Computed values

At the DFT-r2SCAN level, the (11-22) face of Mn2C in P-31m, no. 162 shows a work function Φ of 4.07 eV.
According to DFT-r2SCAN, the (111) face of Pt2CuAl in P4/mmm, no. 123 (remark: on (111), C next to Pt, O to Al, Cu and Pt) has a r2SCAN dissociative adsorption energy of CO2 (adjacent fragments) of -0.32 eV.
According to DFT-HSE06, CsYH4 in P4/mbm, no. 127 has a calculated electronic band gap of 2.58 eV.
According to DFT-HSE06, SnGe2Si in R3 has a calculated direct gap E_g^dir of 0.29 eV, a calculated SOC-corrected band gap of 0.19 eV, a mass density of 5.06 g cm⁻³ and a decomposition energy ΔE_d (compound minus competing phases) of 262 meV atom⁻¹.
At the DFT-r2SCAN level, LiV4C4 in I4/mmm, no. 139 shows a volume of 9.9 Å3/atom.
According to DFT-r2SCAN, Cu7Ga8 in Pm-3m, no. 221 has a net magnetic moment μ of 0.00 μB per atom.
According to r2SCAN+rVV10, tetragonal scheelite BiVO4 in I41/a has a net magnetic moment μ of 0.00 μB per atom.
According to DFT-r2SCAN, Sr3Ca(O2)4 in I4/mcm, no. 140 has a volume of 13.7 Å3/atom.
According to DFT-r2SCAN, the (010) face of Ni13Pd4PtIn6N4 in Pmm2, no. 25 (nonmagnetic calculation) has a surface energy γ of 1.35 J/m^2.
According to DFT-r2SCAN, TiV2C2 in Fddd, no. 70 has a mass density of 5.30 g cm⁻³, a decomposition energy ΔE_d (compound minus competing phases) of 53 meV atom⁻¹, an E_coh of 6.54 eV per atom and a DOS at E_F of 0.72 per eV per atom.
According to r2SCAN+rVV10, LaMgBi in P4/nmm, no. 129 has a volume of 30.5 Å3/atom.
According to RPBE, the (001) surface of NiPb in P4/nmm has a DFT-RPBE adsorption energy E_ads of H of -0.11 eV.
At the r2SCAN+U level, Cu2Mo3O12 in R-3c, no. 167 shows a mass density of 3.55 g cm⁻³ and a decomposition energy ΔE_d (compound minus competing phases) of 90 meV atom⁻¹.
According to G0W0@r2SCAN, TlGa2(BO3)3 in C2/c, no. 15 has a calculated E_g^QP (G₀W₀) of 5.00 eV.
According to DFT-r2SCAN, KAgV2O6 in C2/c, no. 15 has a mass density of 3.81 g cm⁻³, a decomposition energy ΔE_d (compound minus competing phases) of -9 meV atom⁻¹ and an E_coh of 5.21 eV per atom.
According to G0W0@r2SCAN, TiSi2O6 in C2 has a calculated E_g,dir − E_g (G0W0, no excitonic effects) of 0.08 eV.